| Crystal | Symmetry | Functional | Remark | Energy of formation [eV/atom] |
|---|---|---|---|---|
| trigonal ZrPt2SSe5 | P3m1, #156 | mBEEF | doubtful: it includes the strain energy of another functional's geometry | -0.8 |
| tetragonal YRu4Si6 | I-42m, #121 | rev-vdW-DF2 | doubtful: it includes the strain energy of another functional's geometry | -0.5 |
| orthorhombic Cu2PbSe2Te | Imm2, #44 | r²SCAN+rVV10 | - | -0.2 |
| Zr5Au3 | P4/mmm | r2SCAN | - | -0.5 |
| tetragonal Ba2AuIn7 | P-4m2, #115 | r2SCAN | - | -0.5 |
| orthorhombic K2PtI3Br | Amm2, #38 | PBEsol | - | -1.1 |
| CuB2SiO6 | R-3 | PBEsol | - | -2.1 |
| tetragonal Sc3Rh2Pt | P4/mmm, #123 | LDA | - | -1.1 |
| VIrGe | P-42m | BLYP | doubtful: it includes the strain energy of another functional's geometry | -0.3 |
| monoclinic AgSn2InTe4 | P2/m, #10 | LAK | doubtful: it includes the strain energy of another functional's geometry | -0.2 |
| triclinic C8H6N2O2Te4 | P-1, #2 | PBEsol+D3(BJ) | doubtful: it includes the strain energy of another functional's geometry | 0.0 |
| tetragonal Pb2SnZnTe4 | P4/mmm, #123 | WC | doubtful: it includes the strain energy of another functional's geometry | -0.2 |
| rhombohedral ordered Mo1.5W1.5Sn | R-3, #148 | r2SCAN | - | 0.2 |
| U2NBiSe2 | P-4m2 | PBEsol | - | -0.3 |
| orthorhombic YPd2Zn | Pmma, #51 | rMS-RPBEl | - | -0.7 |
| monoclinic PbCd4S3Se2 | C2/m, #12 | N12 | doubtful: it includes the strain energy of another functional's geometry | -0.4 |